Compound; Case; Theory; Remark; Log10 of the forward rate constant in s⁻¹ (200 °C); Log10 of the forward rate constant in s⁻¹ (300 °C); Log10 of the forward rate constant in s⁻¹ (400 °C); Log10 of the backward rate constant in s⁻¹ (300 °C, per site at unit coverages)
dissociation of adsorbed N(CH3)2 into adsorbed CH3NCH2 and H on the Si-terminated (111) surface of C54-phase TiSi2 with 8.8 preadsorbed Si atoms per nm²; 1.36 nm² cell; harmonic transition-state theory on r²SCAN+rVV10//rev-vdW-DF2; the same calculation in rev-vdW-DF2 missed its lab check on clean surfaces' barriers; -2.3; 0.2; 2.0; 3.5